{"formula": "4H-SiC", "case": "chlorine hopping between interstitial positions, charge state +1", "xc": "DFT-r2SCAN", "E_mig within the (0 0 1) plane [eV]": 1.97, "upper limit of the migration energy for three-dimensional diffusion [eV]": 2.34}